- NiAuSn8 in C222: MACE-MPA-0 (machine-learned potential) (remark: without LO-TO splitting) highest zone-center phonon frequency 159 cm-1
- FeTaF6 in P42/mcm: DFT-r2SCAN calculated gap between filled and empty bands at the mesh's k-points, which can be wider than the band gap (0 if under 0.1 eV) 0.36 eV
- NbTa in Pm-3m: DFT-PBEsol volume 17.6 Å³/atom
- NaCl-type LiBr: TPSS (remark: doubtful) hole mass (harmonic mean over directions) 0.865 m_e
- SnGeSi12 in R3m, +0.75% biaxial strain in the (0001) plane: GFN1-xTB (tight binding) volume 23.0 Å³/atom
- InF3 in Fm-3m, on the lattice of BiF3: DFT (LDA) density of states within about 0.2 eV of the Fermi level 0.058 states/eV per atom
- Sr2SeCl2 in Ibam, on the lattice of Sr2SCl2: HSE06@PBE calculated smallest direct gap 3.495 eV
- WVO4 in P2/m: DFT-PBE density of states within about 0.4 eV of the Fermi level 0.469 states/eV per atom, largest spin moment on one atom 1.309 μB